Relaxed structures from a DFT study of a regular Si-O bond near the interface of orthorhombic HfO2(100) on amorphous SiO2

They can include metastable forms and reference structures, such as a clean host or a free molecule. Learned potentials proposed many of the starting structures, and made any amorphous part.

A reaction's end (H2Hf50O174Si37), relaxed in r2SCAN:
263
Lattice="11.2608 0 0 0.0512 11.2991 0 0 0 25.829" pbc="T T T"
O 9.634 7.985 0.001
O 11.152 10.235 0.024
O 6.696 1.084 0.132
O 2.862 6.021 0.169
O 4.923 7.646 0.212
O 9.262 1.911 0.295
O 0.327 6.768 0.326
O 7.226 8.847 0.263
O 4.845 4.144 0.419
O 2.439 10.923 0.38
Hf 2.399 1.848 0.937
Hf 9.066 4.12 0.947
Hf 1.079 4.959 0.947
Hf 3.536 9.299 1.08
Hf 11.244 8.586 1.179
Hf 6.799 10.695 1.245
Hf 5.87 2.794 1.349
Hf 4.611 5.879 1.284
Hf 10.419 0.619 1.429
Hf 8.19 7.386 1.399
O 8.75 10.705 1.739
O 4.218 1.593 1.774
O 10.859 3.685 1.834
O 6.549 6.184 1.866
O 1.844 8.422 1.885
O 0.946 1.093 2.443
O 7.668 3.32 2.412
O 2.014 3.398 2.425
O 5.315 10.052 2.389
O 9.89 7.904 2.547
O 8.856 5.59 2.567
O 4.147 7.882 2.638
O 6.461 1.016 2.714
O 3.22 5.568 2.663
O 10.992 10.195 2.664
O 0.72 6.101 2.943
O 5.29 3.983 3.034
O 7.478 8.624 2.994
O 3.015 10.668 3.016
O 9.762 1.617 3.113
Hf 4.592 0.511 3.593
Hf 0.262 2.842 3.603
Hf 7.03 5.097 3.635
Hf 2.413 7.298 3.606
Hf 9.237 9.662 3.702
Hf 7.915 1.81 4.008
Hf 3.417 4.057 4.01
Hf 10.265 6.279 4.006
Hf 5.629 8.557 3.953
Hf 1.258 10.838 3.969
O 3.473 1.956 4.449
O 10.291 4.216 4.508
O 5.792 6.493 4.469
O 1.237 8.745 4.492
O 8.056 11.051 4.517
O 0.501 1.286 5.011
O 7.263 3.558 5.046
O 9.522 8.077 5.04
O 5.038 10.316 5.009
O 2.728 5.805 5.111
O 1.663 3.536 5.207
O 8.427 5.807 5.192
O 3.916 8.05 5.233
O 10.666 10.34 5.241
O 6.142 1.295 5.296
O 4.643 4.243 5.72
O 0.16 6.504 5.724
O 6.907 8.786 5.682
O 2.445 11.039 5.714
O 9.113 2.016 5.754
Hf 0.067 8.6 6.249
Hf 2.289 1.793 6.261
Hf 9.063 4.072 6.274
Hf 4.548 6.323 6.261
Hf 6.818 10.854 6.262
Hf 10.316 0.629 6.593
Hf 5.83 2.867 6.646
Hf 1.352 5.111 6.645
Hf 8.079 7.397 6.577
Hf 3.632 9.638 6.596
O 6.392 6.194 7.097
O 1.906 8.51 7.118
O 8.633 10.777 7.15
O 4.106 1.723 7.172
O 10.89 3.945 7.153
O 0.827 1.127 7.577
O 9.859 7.926 7.622
O 5.391 10.197 7.636
O 7.606 3.42 7.699
O 3.143 5.633 7.677
O 8.745 5.658 7.81
O 4.262 7.936 7.831
O 10.993 10.168 7.794
O 6.497 1.147 7.937
O 1.981 3.369 7.905
O 0.76 6.227 8.34
O 7.494 8.515 8.327
O 9.733 1.725 8.418
O 5.234 3.927 8.416
O 3.064 10.765 8.363
Hf 4.72 0.635 8.933
Hf 0.178 2.869 8.924
Hf 6.918 5.193 8.886
Hf 2.495 7.396 8.855
Hf 9.184 9.698 8.853
Hf 1.214 10.782 9.125
Hf 10.163 6.397 9.161
Hf 7.894 1.913 9.324
Hf 3.409 4.02 9.326
Hf 5.674 8.665 9.272
O 1.2 8.723 9.635
O 5.666 6.565 9.666
O 10.265 4.322 9.806
O 8.215 11.203 9.927
O 3.504 1.942 9.959
O 0.617 1.215 10.088
O 2.711 5.81 10.233
O 9.554 8.137 10.21
O 5.121 10.425 10.234
O 10.657 10.339 10.328
O 7.264 3.697 10.385
O 8.37 5.95 10.369
O 3.86 8.161 10.503
O 6.144 1.446 10.586
O 1.585 3.525 10.595
O 6.957 8.907 10.948
O 4.622 4.279 11.035
O 11.251 6.537 11.001
O 9.098 2.19 11.136
O 2.242 10.807 11.095
Hf 4.439 6.375 11.415
Hf 0.126 8.634 11.413
Hf 2.163 1.547 11.484
Hf 9.002 4.256 11.467
Hf 6.707 10.92 11.634
Hf 9.954 0.406 11.652
Hf 1.224 5.251 11.825
Hf 8.205 7.531 11.819
Hf 5.889 3.036 12.08
O 6.357 6.324 12.133
O 1.818 8.205 12.273
Hf 3.344 9.472 12.267
O 10.808 3.972 12.489
O 0.283 1.47 12.595
O 8.441 11.021 12.552
O 3.004 5.781 12.802
O 3.474 0.993 12.917
O 9.869 8.155 12.86
O 10.974 10.285 12.903
O 8.761 5.781 12.956
O 5.175 10.341 13.048
O 6.089 1.253 13.093
O 4.602 7.712 13.135
O 1.897 3.265 13.226
O 7.457 3.776 13.197
Si 0.282 2.863 13.391
Si 6.082 7.191 13.547
O 7.275 8.23 13.529
O 4.54 3.404 13.564
Si 4.788 0.499 13.743
O 0.794 5.831 13.751
Si 10.319 9.255 13.991
Si 7.803 5.125 14.117
O 2.723 9.849 14.141
Si 2.277 6.1 14.291
Si 3.158 3.49 14.354
O 6.462 5.971 14.594
O 0.328 8.696 14.805
O 11.01 2.683 14.856
O 2.881 4.863 15.15
Si 1.903 8.903 15.143
O 9.193 9.602 15.101
O 2.559 7.418 15.153
O 4.758 0.667 15.371
O 2.837 2.323 15.438
O 8.694 4.964 15.452
O 0.403 0.286 15.95
Si 11.043 1.751 16.176
Si 4.085 1.816 16.331
O 9.498 7.343 16.402
O 5.02 3.154 16.493
O 9.489 1.54 16.577
Si 9.204 8.934 16.593
Si 9.4 5.758 16.687
O 1.836 9.499 16.669
O 10.795 5.002 17.02
Si 0.603 10.444 17.12
O 7.47 3.08 17.235
O 0.561 2.612 17.302
O 7.78 9.142 17.395
O 10.451 9.651 17.369
Si 6.017 3.585 17.692
O 3.67 1.385 17.844
Si 8.653 2.165 17.805
H 3.94 6.464 17.933
H 3.308 6.853 17.902
Si 11.049 3.798 18.092
O 6.085 5.158 18.101
O 8.623 5.568 18.077
O 0.948 11.262 18.478
O 7.981 0.965 18.641
O 9.685 3.09 18.658
Si 7.063 8.906 18.861
O 5.551 2.759 19
Si 7.324 5.803 18.968
O 5.449 9.059 19.149
Si 4.248 1.856 19.306
O 0.662 4.31 19.322
O 7.29 7.372 19.266
O 1.235 6.897 19.671
Si 8.411 0.097 19.93
O 7.787 9.934 19.881
Si 0.329 10.938 19.936
O 10.045 11.294 19.965
O 4.722 0.554 20.113
O 0.505 9.358 20.102
O 3.284 2.67 20.346
O 7.461 5.056 20.388
Si 1.146 5.426 20.35
O 3.057 8.727 20.37
Si 1.526 8.224 20.56
Si 4.667 8.78 20.566
O 2.621 5.108 20.898
O 0.976 0.479 21.108
O 7.977 0.898 21.239
O 5.072 4.367 21.158
O 5.166 7.427 21.31
Si 3.562 3.912 21.39
O 0.171 5.5 21.647
Si 4.683 0.182 21.692
Si 6.57 4.622 21.661
O 5.047 9.909 21.673
O 1.088 7.912 22.093
O 7.206 3.266 22.242
O 3.254 0.453 22.334
Si 7.231 1.672 22.406
Si 1.684 0.683 22.529
O 5.743 1.061 22.537
O 6.48 5.772 22.803
Si 0.447 6.597 22.814
Si 5.442 7.019 22.858
O 3.384 3.676 22.992
O 1.391 2.159 23.128
O 4.064 6.686 23.621
O 1.23 10.899 23.638
O 10.345 6.761 23.659
O 6.153 8.218 23.715
O 8.091 1.413 23.758
O 1.598 6.178 23.854
Si 2.52 2.861 24.102
Si 2.804 6.949 24.64
O 3.316 1.745 24.936
O 2.629 8.479 25.136
Si 7.897 1.928 25.25
Si 10.134 6.435 25.247
Si 5.854 8.68 25.217
Si 1.138 11.076 25.225
O 1.877 3.586 25.466
O 10.627 4.783 25.498
O 7.403 3.428 25.607
O 5.183 10.106 25.601
O 0.581 1.245 25.748
O 8.587 5.891 25.795

A reaction's end (H2Hf50O174Si37), relaxed in r2SCAN:
263
Lattice="11.2608 0 0 0.0512 11.2991 0 0 0 25.829" pbc="T T T"
O 9.637 7.985 0.005
O 11.154 10.233 0.028
O 6.698 1.085 0.137
O 2.865 6.021 0.169
O 4.927 7.646 0.215
O 9.264 1.913 0.3
O 0.332 6.769 0.328
O 7.229 8.848 0.267
O 4.847 4.143 0.423
O 2.441 10.922 0.386
Hf 2.4 1.847 0.943
Hf 9.069 4.121 0.95
Hf 1.083 4.96 0.952
Hf 3.539 9.298 1.084
Hf 11.247 8.586 1.183
Hf 6.801 10.695 1.249
Hf 4.613 5.879 1.288
Hf 10.421 0.619 1.433
Hf 5.872 2.795 1.353
Hf 8.192 7.386 1.402
O 8.752 10.706 1.743
O 4.221 1.593 1.779
O 10.862 3.686 1.838
O 6.552 6.184 1.869
O 1.848 8.422 1.888
O 0.948 1.093 2.447
O 7.67 3.321 2.417
O 2.016 3.398 2.43
O 5.317 10.052 2.393
O 8.858 5.59 2.57
O 4.15 7.881 2.641
O 9.892 7.904 2.551
O 6.463 1.016 2.718
O 3.22 5.568 2.665
O 10.995 10.195 2.668
O 0.721 6.103 2.946
O 5.291 3.985 3.037
O 7.48 8.624 2.997
O 3.017 10.669 3.021
O 9.764 1.617 3.117
Hf 4.594 0.512 3.598
Hf 0.263 2.842 3.607
Hf 7.032 5.097 3.639
Hf 2.415 7.298 3.609
Hf 9.239 9.662 3.706
Hf 7.917 1.81 4.012
Hf 3.418 4.058 4.014
Hf 10.267 6.28 4.01
Hf 5.631 8.557 3.957
Hf 1.26 10.838 3.973
O 3.476 1.957 4.453
O 10.293 4.216 4.512
O 5.794 6.493 4.473
O 1.239 8.745 4.495
O 8.058 11.051 4.521
O 0.503 1.286 5.015
O 7.265 3.558 5.05
O 9.524 8.077 5.043
O 5.04 10.316 5.013
O 2.73 5.805 5.113
O 1.665 3.536 5.211
O 8.429 5.807 5.195
O 3.917 8.05 5.236
O 10.668 10.34 5.245
O 6.144 1.295 5.3
O 4.645 4.243 5.723
O 0.162 6.505 5.727
O 6.909 8.786 5.686
O 2.446 11.039 5.718
O 9.115 2.017 5.758
Hf 2.291 1.793 6.265
Hf 9.064 4.072 6.278
Hf 4.549 6.324 6.264
Hf 0.069 8.6 6.253
Hf 6.819 10.854 6.266
Hf 10.318 0.629 6.597
Hf 1.354 5.111 6.649
Hf 8.081 7.398 6.58
Hf 3.634 9.638 6.6
Hf 5.831 2.867 6.65
O 6.394 6.194 7.1
O 1.908 8.51 7.122
O 4.107 1.723 7.176
O 10.892 3.945 7.157
O 8.635 10.778 7.154
O 0.828 1.127 7.582
O 9.861 7.926 7.625
O 5.392 10.198 7.641
O 7.608 3.42 7.702
O 3.144 5.633 7.68
O 8.746 5.658 7.814
O 4.264 7.936 7.833
O 10.994 10.168 7.798
O 6.498 1.147 7.941
O 1.982 3.369 7.909
O 0.761 6.227 8.344
O 7.495 8.515 8.331
O 9.735 1.725 8.421
O 5.235 3.927 8.42
O 3.065 10.765 8.367
Hf 4.722 0.635 8.937
Hf 0.18 2.869 8.928
Hf 6.92 5.193 8.889
Hf 2.497 7.396 8.859
Hf 9.186 9.698 8.857
Hf 1.215 10.782 9.13
Hf 10.164 6.398 9.165
Hf 7.896 1.913 9.327
Hf 3.41 4.02 9.33
Hf 5.675 8.666 9.275
O 1.2 8.723 9.638
O 5.669 6.565 9.67
O 10.266 4.322 9.808
O 8.217 11.203 9.931
O 3.505 1.943 9.963
O 0.617 1.215 10.093
O 2.712 5.809 10.237
O 9.555 8.137 10.215
O 5.121 10.425 10.239
O 10.658 10.339 10.332
O 7.266 3.697 10.387
O 8.37 5.95 10.372
O 3.86 8.16 10.502
O 6.145 1.446 10.59
O 1.587 3.525 10.599
O 4.624 4.28 11.039
O 11.252 6.537 11.005
O 6.958 8.909 10.951
O 9.1 2.191 11.139
O 2.244 10.808 11.097
Hf 4.442 6.376 11.418
Hf 0.126 8.633 11.416
Hf 2.163 1.547 11.488
Hf 9.004 4.257 11.47
Hf 6.709 10.92 11.637
Hf 9.956 0.406 11.656
Hf 1.226 5.252 11.829
Hf 8.203 7.532 11.824
Hf 5.89 3.036 12.084
O 6.358 6.33 12.142
O 1.819 8.204 12.274
Hf 3.348 9.47 12.268
O 10.81 3.974 12.491
O 0.284 1.471 12.6
O 8.443 11.022 12.557
O 3.007 5.781 12.806
O 3.475 0.996 12.921
O 9.869 8.156 12.864
O 10.976 10.285 12.907
O 8.762 5.782 12.958
O 6.091 1.254 13.098
O 4.6 7.716 13.127
O 5.176 10.342 13.053
O 1.898 3.268 13.232
O 7.459 3.777 13.198
Si 0.283 2.865 13.395
O 7.276 8.235 13.533
O 4.541 3.405 13.569
Si 6.078 7.2 13.56
Si 4.789 0.501 13.747
O 0.796 5.833 13.755
Si 10.323 9.256 13.994
Si 7.803 5.127 14.118
O 2.726 9.847 14.14
Si 2.278 6.101 14.295
Si 3.16 3.491 14.358
O 6.463 5.97 14.596
O 0.331 8.695 14.809
O 11.007 2.686 14.859
Si 1.906 8.904 15.144
O 9.198 9.605 15.106
O 2.883 4.864 15.155
O 2.563 7.417 15.16
O 4.759 0.667 15.375
O 2.838 2.324 15.442
O 8.696 4.966 15.451
H 5.575 8.669 15.805
O 0.401 0.291 15.955
H 5.048 8.164 15.958
Si 11.038 1.756 16.18
Si 4.086 1.818 16.335
O 9.499 7.346 16.407
O 5.02 3.156 16.496
O 9.485 1.548 16.584
Si 9.213 8.938 16.6
Si 9.397 5.76 16.688
O 1.845 9.508 16.667
O 10.793 5.006 17.027
Si 0.611 10.45 17.123
O 7.467 3.09 17.246
O 0.559 2.616 17.305
O 7.793 9.154 17.405
O 10.462 9.651 17.373
Si 6.011 3.595 17.697
O 3.671 1.386 17.848
Si 8.65 2.173 17.814
Si 11.048 3.801 18.097
O 6.071 5.169 18.105
O 8.612 5.568 18.073
O 0.958 11.266 18.481
O 7.98 0.973 18.651
O 9.685 3.096 18.666
Si 7.07 8.912 18.867
O 5.547 2.766 19.004
Si 7.316 5.808 18.967
O 5.454 9.06 19.152
Si 4.248 1.857 19.309
O 0.667 4.312 19.324
O 7.297 7.377 19.268
O 1.26 6.895 19.668
Si 8.417 0.101 19.934
O 7.789 9.94 19.89
Si 0.336 10.937 19.936
O 10.051 11.292 19.959
O 4.726 0.555 20.114
O 0.513 9.356 20.095
O 3.284 2.666 20.354
O 7.456 5.059 20.386
Si 1.155 5.428 20.352
O 3.067 8.733 20.374
Si 1.537 8.225 20.558
Si 4.676 8.786 20.573
O 2.627 5.104 20.903
O 0.979 0.473 21.114
O 7.993 0.899 21.248
O 5.075 4.36 21.169
O 5.173 7.431 21.314
Si 3.565 3.907 21.398
O 0.175 5.508 21.644
Si 4.69 0.187 21.695
Si 6.575 4.622 21.664
O 5.058 9.914 21.678
O 1.094 7.915 22.09
O 7.22 3.271 22.243
O 3.26 0.453 22.337
Si 7.241 1.676 22.409
Si 1.689 0.68 22.533
O 5.749 1.07 22.534
O 6.487 5.773 22.805
Si 0.452 6.601 22.814
Si 5.448 7.02 22.862
O 3.384 3.675 23
O 1.393 2.155 23.132
O 4.069 6.686 23.624
O 1.237 10.897 23.643
O 10.35 6.763 23.661
O 6.158 8.219 23.719
O 8.094 1.415 23.764
O 1.603 6.182 23.853
Si 2.52 2.859 24.108
Si 2.809 6.949 24.642
O 3.317 1.742 24.942
O 2.634 8.479 25.139
Si 10.138 6.435 25.249
Si 5.858 8.681 25.221
Si 1.142 11.075 25.23
Si 7.899 1.93 25.256
O 1.879 3.584 25.472
O 10.631 4.784 25.501
O 7.405 3.429 25.612
O 5.186 10.106 25.605
O 0.583 1.244 25.752
O 8.591 5.891 25.797

A reaction's end (H2Hf50O174Si37), relaxed in r2SCAN:
263
Lattice="11.2608 0 0 0.0512 11.2991 0 0 0 25.829" pbc="T T T"
O 9.658 7.967 0.003
O 11.163 10.223 0.042
O 6.719 1.079 0.129
O 2.88 6.02 0.102
O 4.945 7.655 0.2
O 9.285 1.889 0.271
O 0.368 6.767 0.291
O 7.254 8.844 0.275
O 4.869 4.135 0.406
O 2.456 10.92 0.367
Hf 2.419 1.833 0.942
Hf 9.098 4.103 0.939
Hf 1.115 4.971 0.968
Hf 3.562 9.302 1.074
Hf 4.625 5.881 1.246
Hf 11.27 8.567 1.179
Hf 6.827 10.694 1.245
Hf 5.893 2.788 1.339
Hf 10.437 0.607 1.432
Hf 8.212 7.367 1.394
O 8.774 10.696 1.746
O 4.245 1.58 1.769
O 10.891 3.672 1.831
O 6.567 6.166 1.848
O 1.876 8.41 1.873
O 0.97 1.071 2.444
O 7.695 3.304 2.401
O 2.04 3.37 2.439
O 5.345 10.035 2.382
O 9.916 7.886 2.545
O 3.217 5.545 2.606
O 8.882 5.573 2.559
O 4.179 7.859 2.622
O 6.488 1.003 2.714
O 11.017 10.179 2.668
O 0.74 6.097 2.922
O 5.316 3.969 3.024
O 7.511 8.602 2.995
O 3.044 10.654 3.002
O 9.789 1.61 3.109
Hf 4.621 0.496 3.589
Hf 0.293 2.823 3.602
Hf 7.058 5.079 3.622
Hf 2.449 7.285 3.594
Hf 9.267 9.642 3.702
Hf 5.661 8.54 3.94
Hf 7.944 1.796 4.006
Hf 3.448 4.042 3.988
Hf 10.29 6.266 4.003
Hf 1.287 10.821 3.965
O 3.513 1.943 4.447
O 5.822 6.478 4.449
O 10.334 4.205 4.505
O 1.271 8.728 4.481
O 8.094 11.036 4.516
O 0.536 1.268 5.008
O 7.302 3.541 5.035
O 9.56 8.06 5.04
O 5.077 10.298 4.997
O 2.772 5.783 5.075
O 1.701 3.516 5.203
O 8.466 5.79 5.179
O 3.941 8.036 5.21
O 10.702 10.322 5.245
O 6.18 1.272 5.299
O 4.681 4.221 5.699
O 0.206 6.488 5.709
O 6.944 8.766 5.674
O 2.487 11.025 5.704
O 9.156 1.998 5.75
Hf 4.593 6.302 6.241
Hf 0.104 8.582 6.245
Hf 2.324 1.777 6.257
Hf 9.112 4.053 6.265
Hf 6.865 10.834 6.257
Hf 10.362 0.615 6.599
Hf 5.865 2.853 6.636
Hf 1.392 5.09 6.632
Hf 8.119 7.378 6.572
Hf 3.675 9.623 6.576
O 10.939 3.911 7.149
O 6.447 6.154 7.061
O 1.946 8.514 7.111
O 4.138 1.707 7.18
O 8.675 10.771 7.16
O 0.873 1.101 7.573
O 3.18 5.617 7.639
O 9.905 7.904 7.621
O 5.425 10.19 7.617
O 7.656 3.391 7.68
O 8.801 5.636 7.799
O 4.322 7.914 7.779
O 11.036 10.147 7.797
O 6.542 1.128 7.945
O 2.027 3.34 7.909
O 0.803 6.201 8.322
O 7.543 8.514 8.309
O 9.793 1.696 8.433
O 5.272 3.902 8.384
O 3.112 10.739 8.38
Hf 2.55 7.385 8.825
Hf 4.763 0.626 8.929
Hf 0.236 2.842 8.934
Hf 6.983 5.147 8.854
Hf 9.234 9.675 8.851
Hf 1.264 10.719 9.137
Hf 10.227 6.37 9.161
Hf 5.706 8.678 9.233
Hf 7.944 1.885 9.324
Hf 3.444 3.977 9.334
O 5.759 6.562 9.59
O 1.212 8.664 9.628
O 10.301 4.294 9.783
O 8.291 11.184 9.965
O 0.728 1.178 10.077
O 3.569 1.888 10.054
O 2.77 5.785 10.172
O 9.61 8.111 10.215
O 5.213 10.431 10.202
O 10.702 10.312 10.334
O 7.336 3.666 10.356
O 8.42 5.926 10.353
O 3.902 8.156 10.403
O 6.22 1.428 10.605
O 1.646 3.518 10.623
O 4.75 4.25 10.943
O 6.995 8.878 10.933
O 0.04 6.497 11.017
O 9.162 2.178 11.145
O 2.208 10.687 11.181
Hf 4.535 6.394 11.256
Hf 9.056 4.24 11.447
Hf 0.171 8.6 11.417
Hf 2.187 1.44 11.524
Hf 9.934 0.362 11.644
Hf 6.702 10.871 11.656
Hf 8.244 7.502 11.791
Hf 1.333 5.27 11.888
Hf 5.898 3.008 12.06
O 6.411 6.301 12.08
O 1.861 8.063 12.27
O 10.881 4.021 12.462
O 0.276 1.454 12.562
O 3.266 5.482 12.605
Hf 3.263 9.415 12.581
O 8.436 11.005 12.582
O 9.889 8.134 12.862
O 10.988 10.261 12.918
O 8.775 5.745 12.954
O 4.632 7.695 13.013
O 3.346 0.658 13.068
O 6.003 1.196 13.068
O 5.206 10.24 13.137
O 1.909 3.203 13.249
O 7.449 3.741 13.19
Si 0.286 2.855 13.338
H 3.336 6.113 13.379
Si 6.102 7.162 13.48
O 7.293 8.196 13.506
O 4.491 3.271 13.556
Si 4.784 0.408 13.806
O 0.989 5.835 13.828
Si 10.253 9.269 13.991
Si 7.785 5.098 14.094
Si 3.135 3.426 14.393
H 3.272 6.862 14.364
O 6.422 5.937 14.536
O 2.708 9.375 14.506
O 10.948 2.732 14.779
Si 2.125 6.132 14.922
O 0.176 8.743 14.936
O 9.061 9.634 15.033
O 2.81 4.712 15.323
O 4.784 0.585 15.435
O 2.843 2.211 15.441
O 8.637 4.963 15.457
Si 1.656 8.772 15.582
O 0.264 0.356 15.951
Si 10.989 1.862 16.13
O 1.838 7.217 16.086
Si 4.073 1.739 16.37
O 9.325 7.394 16.393
O 9.44 1.713 16.542
O 5.024 3.067 16.526
Si 8.996 8.987 16.532
Si 9.309 5.805 16.681
O 10.745 5.12 17.01
O 1.561 9.649 16.95
O 0.562 2.751 17.193
Si 0.287 10.605 17.209
O 7.546 9.177 17.287
O 7.445 3.057 17.41
O 10.155 9.766 17.376
Si 5.964 3.541 17.756
O 3.614 1.349 17.888
Si 8.711 2.212 17.883
Si 11.07 3.901 18.051
O 5.987 5.127 18.111
O 8.539 5.559 18.061
O 0.362 0.251 18.526
O 8.254 0.911 18.697
O 9.754 3.167 18.686
Si 6.928 8.919 18.79
Si 7.233 5.804 18.941
O 5.482 2.726 19.059
O 0.738 4.405 19.243
O 7.165 7.38 19.156
O 5.339 9.097 19.159
Si 4.171 1.836 19.357
O 1.314 6.964 19.653
O 7.71 9.896 19.804
O 0.667 9.473 19.902
Si 8.376 0.015 20.025
Si 0.202 10.995 20.032
O 4.638 0.541 20.171
Si 1.186 5.493 20.318
O 3.225 2.677 20.393
O 7.412 5.098 20.376
Si 1.529 8.3 20.544
O 3.076 8.756 20.548
O 9.934 11.052 20.472
Si 4.684 8.824 20.638
O 2.637 5.145 20.906
O 0.968 0.543 21.114
O 7.716 0.856 21.204
O 5.059 4.358 21.185
O 5.242 7.463 21.319
Si 3.541 3.93 21.416
O 0.173 5.566 21.585
Si 6.56 4.633 21.663
O 5.12 9.948 21.733
Si 4.651 0.2 21.759
O 0.895 8.039 22.019
O 7.222 3.281 22.224
O 3.208 0.386 22.389
Si 7.147 1.693 22.421
Si 1.651 0.693 22.555
O 5.631 1.166 22.613
O 6.494 5.768 22.818
Si 0.403 6.67 22.76
Si 5.486 7.036 22.866
O 3.36 3.713 23.018
O 1.389 2.17 23.157
O 4.091 6.726 23.602
O 10.321 6.738 23.645
O 1.165 10.904 23.64
O 8.065 1.407 23.731
O 6.212 8.22 23.725
O 1.61 6.3 23.752
Si 2.524 2.869 24.124
Si 2.816 6.985 24.602
O 3.332 1.748 24.939
O 2.656 8.506 25.126
Si 7.915 1.918 25.234
Si 10.157 6.419 25.239
Si 5.889 8.686 25.219
Si 1.14 11.068 25.231
O 1.893 3.582 25.494
O 10.661 4.779 25.503
O 7.43 3.419 25.596
O 5.217 10.112 25.596
O 0.595 1.239 25.758
O 8.612 5.873 25.79
